DFT results

uncharged 180° domain wall in an NbOI2-type monolayer of NbOClBr (Cl and Br on alternate bridges, with the metals paired across Cl), started between two pairs of chains, two walls per 2 cells by DFT (LDA) (remark: not checked against measurements; the wall may be at a saddle, and functionals differ widely) -> DW energy EDW (negative if the striped state is preferred) 0.02 meV/Å, ratio of the peak polar displacement between domain walls to that of the monodomain layer 0.92
charge-neutral 180° DW in monolayer SnS-type SiSe, started between two rows, two walls per 6 cells by r²SCAN+rVV10 (remark: not checked against measurements; the wall may be at a saddle, and functionals differ widely) -> DW energy EDW (negative if the striped state is preferred) 206.73 meV/Å, ratio of the peak polar displacement between domain walls to that of the monodomain layer 1.01